DFT results

CeCrTaO6 in P-1, triclinic; GGA-PBE; total magnetic moment per atom: 0.33 μB/atom
CsHgOF in Cmc21, orthorhombic; HSE; calculated minimum direct band gap: 3.86 eV; ρ: 5.22 g/cc; energy above the convex hull of competing phases: 45 meV per atom